Calculated properties

We ran r²SCAN on W at the [001] Σ13 (510) symmetric tilt grain boundary in bcc Mo (substituting for Mo 3.0 Å from the boundary plane, one solute atom per 0.76 nm²) (remark: this method missed its lab check) and found that its energy of the segregated solute minus that of the solute on a substitutional site in bulk Mo is 0.04 eV.